Simulation summary

| Crystal | Space group | Case | Theory | Remark | Equilibrium activation energy of diffusion by Sc vacancies, from its most stable site (Sc-rich) [eV] | Equilibrium activation energy of diffusion by Al vacancies, from its most stable site (Sc-rich) [eV] | Equilibrium activation energy of diffusion by Sc vacancies, from its most stable site (Al-rich) [eV] | Equilibrium activation energy of diffusion by Al vacancies, from its most stable site (Al-rich) [eV] |
|---|---|---|---|---|---|---|---|---|
| ScAl | Pm-3m | dissolved Y, chemical potentials bounded by the elemental phases or spontaneous vacancy formation, competing compounds not considered | optB86b-vdW on r²SCAN geometries | the same calculation in r2SCAN missed its lab check; this route is in doubt | 2.63 | 3.29 | 1.68 | 6.15 |